## Rh (111)/NbC (100)
r2SCAN+rVV10 results
work of separation W_sep: 3.44 J m⁻²
smallest cross-interface atomic separation: 2.07 Å
contact potential: 1.62 eV

## Ni(001) on Pb-ended PbTiO3(100) (tetragonal perovskite structure)
r2SCAN+rVV10 with HSE06 band edges results
ΦBn: 1.28 eV

## (110)-oriented ZrNi2RuBe2 surface (Cmmm), ISPIN = 1
r²SCAN results
surface energy: 2.54 J m⁻²

## TaNb6W3 (P21/m)
r²SCAN results
mean atomic volume: 17.3 A^3/atom

## SrSn (010)/MgF2 (100)
r2SCAN+rVV10 results
smallest cross-interface atomic separation: 2.39 Å
interface dipole: -0.919 eV

## NaBr (100)/Ba2ZnO3 (001)
r2SCAN+rVV10 results
work of separation W_sep: 0.522 J m⁻²
smallest cross-interface atomic separation: 2.38 Å
interface dipole: 1.06 eV

## YH2 (110)/rhombohedral GeTe (11-20)
r2SCAN+rVV10 results
smallest cross-interface atomic separation: 2.78 Å
interface dipole: -2.57 eV

## TiN (100)/monoclinic ZrO2 (110)
r2SCAN+rVV10 results
smallest cross-interface atomic separation: 2.01 Å
interface dipole: 0.218 eV

## SrSe (100)/RbTbSe2 (10-14)
r2SCAN+rVV10 results
work of separation W_sep: 0.919 J m⁻²
smallest cross-interface atomic separation: 2.95 Å
interface dipole: -0.136 eV

## NaCl (100)/Sr2Sn (001)
r2SCAN+rVV10 results
work of separation W_sep: 0.406 J m⁻²
smallest cross-interface atomic separation: 3.09 Å
interface dipole: -0.719 eV

## Sn (110)/NaI (100)
r2SCAN+rVV10 results
remark: this method failed a lab check: work of separation
work of separation W_sep: 0.228 J m⁻²

## In0.4375Ga0.5625P/ZnS0.25Te0.75 heterojunction (substrate: GaAs0.75Sb0.25(110))
HSE06 with spin–orbit coupling results
remark: this method failed a lab check: barrier for electrons
conduction band offset Ec(ZnS0.25Te0.75) − Ec(In0.4375Ga0.5625P): 0.591 eV

## AlWO4 (C2/m)
r²SCAN results
reaction exothermicity with solid nickel: 0.00 eV per Ni atom
first-step mass gain due to Ni uptake: 0.0 %

## D023 ZrAl3
r²SCAN results
shear modulus of elasticity: 91 GPa
Young's modulus E: 214 GPa
experiment: Young's modulus 196 GPa (tetragonal)

## Mg (10-11)/monoclinic Ga2O3 (100) interface
r2SCAN+rVV10 with HSE06 band edges results
remark: this method failed a lab check: a barrier's change between two metals on one substrate
ΦBn: -0.118 eV
ΦBp: 4.29 eV

## Ag (100)/MnBi (10-10), lattice match 2
r2SCAN+rVV10 results
work of separation W_sep: 1.26 J m⁻²
smallest cross-interface atomic separation: 2.80 Å
contact potential: -0.164 eV

## Hf4Os3Zn (P4/mmm)
r²SCAN results
net magnetic moment μ: 0.00 μB per atom

## Hf (0001)/rock salt-structured MgO (110) stack
r2SCAN+rVV10 with HSE06 band edges results
ΦBn: 2.19 eV

## CrB-type TaB
r²SCAN results
formation energy: -0.88 eV/atom

## KCl (100)/PbSe (100)
r2SCAN+rVV10 with HSE06 band edges results
valence band offset Ev(KCl) − Ev(PbSe): -3.36 eV
conduction band offset Ec(KCl) − Ec(PbSe): 2.93 eV

## Hf4Ga2N (P4/mmm), (110) surface
r²SCAN results
surface energy: 1.59 J m⁻²

## Ta2C (0001)/ScPt3 (111)
r2SCAN+rVV10 results
work of separation W_sep: 5.12 J m⁻²
smallest cross-interface atomic separation: 2.52 Å
contact potential: 0.158 eV

## KH (100)/BaO2 (001), lattice match 2
r2SCAN+rVV10 results
work of separation W_sep: 0.271 J m⁻²
smallest cross-interface atomic separation: 2.68 Å
interface dipole: -0.271 eV

## LiCl (100)/cubic C (110), lattice match 4
r2SCAN+rVV10 results
smallest cross-interface atomic separation: 3.09 Å

## monoclinic ZrO2 (11-1)/Ag2GeS3 (100)
r2SCAN+rVV10 with HSE06 band edges results
valence band offset Ev(ZrO2) − Ev(Ag2GeS3): -1.95 eV
conduction band offset Ec(ZrO2) − Ec(Ag2GeS3): 1.63 eV

## Pnnm CaCl2(010) on P63/mmc MoS2(0001), fit 2
r2SCAN+rVV10 results
work of separation W_sep: 0.155 J m⁻²
smallest cross-interface atomic separation: 3.29 Å
interface dipole: 0.177 eV

## P63/mmc Zn(10-10) on Fm-3m CaS(100)
r2SCAN+rVV10 with HSE06 band edges results
remark: this method failed a lab check: a barrier's change between two metals on one substrate
ΦBn: 0.878 eV
ΦBp: 2.52 eV

## Fm-3m Al(100) on P63mc InN(10-10)
r2SCAN+rVV10 with HSE06 band edges results
remark: this method failed a lab check: a barrier's change between two metals on one substrate
ΦBn: -0.811 eV
ΦBp: 1.50 eV

## AlGaN2 (100) [wurtzite (11-20)]/MgAl2O4 (111)
r2SCAN+rVV10 with HSE06 band edges results
valence band offset Ev(AlGaN2) − Ev(MgAl2O4): 0.683 eV
conduction band offset Ec(AlGaN2) − Ec(MgAl2O4): -2.20 eV

## Cmcm SrSn(010) on P3221 SiO2(01-11)
r2SCAN+rVV10 results
smallest cross-interface atomic separation: 2.37 Å
interface dipole: -2.91 eV

## TaB2 (10-12)/CaO (100)
r2SCAN+rVV10 results
remark: this method failed a lab check: work of separation
work of separation W_sep: 1.34 J m⁻²

## CaSi/InAlP2 (110) contact
r²SCAN results
interface energy: -0.129 J m⁻²